{"formula": "w-aluminum nitride", "case": "Sc-B pair (ScAl–BAl), charge +1, spin 1/2, about Cs symmetry, nucleus: N with 4 Al at 1.87 to 1.90 Å, 2.91 Å from the atom with the most spin, mean of 2 alike", "xc": "DD-PBE0 on HSE06 geometries", "isotropic part of the nitrogen-14 hyperfine tensor [MHz]": 3.42, "¹⁴N anisotropic hyperfine constant b (A∥ = a + 2b) [MHz]": 2.44, "¹⁴N nuclear quadrupole coupling constant [MHz]": 0.13, "Voronoi atomic spin population ρ [electrons]": 0.042}
{"formula": "zincblende boron nitride", "case": "Si-Si pair (SiB–SiB), charge +1, spin 1/2, about C2v symmetry, nucleus: N with 4 B at 1.57 to 1.59 Å, 2.98 Å from the atom with the most spin, mean of 2 alike", "xc": "PBEsol on HSE06 geometries", "isotropic part of the nitrogen-14 hyperfine tensor [MHz]": 12.4, "¹⁴N anisotropic hyperfine constant b (A∥ = a + 2b) [MHz]": 0.18, "¹⁴N nuclear quadrupole coupling constant [MHz]": 0.31, "Voronoi atomic spin population ρ [electrons]": 0.004}
{"formula": "wurtzite GaN", "sg": "P63mc", "case": "Mg on Ga's site next to P on N's site, charge 0, spin 1/2, about C3v symmetry, nucleus: N with 3 Ga at 1.91 to 1.93 Å and 1 Mg at 1.99 Å, 3.28 Å from the atom with the most spin, mean of 3 alike", "xc": "HSE06 hybrid DFT", "isotropic part of the nitrogen-14 hyperfine tensor [MHz]": 6.04, "¹⁴N anisotropic hyperfine constant b (A∥ = a + 2b) [MHz]": 3.29, "¹⁴N nuclear quadrupole coupling constant [MHz]": -1.83, "asymmetry of the EFG tensor": 0.23, "Voronoi atomic spin population ρ [electrons]": 0.061, "s-orbital spin population in the atom's PAW sphere [electrons]": 0.003}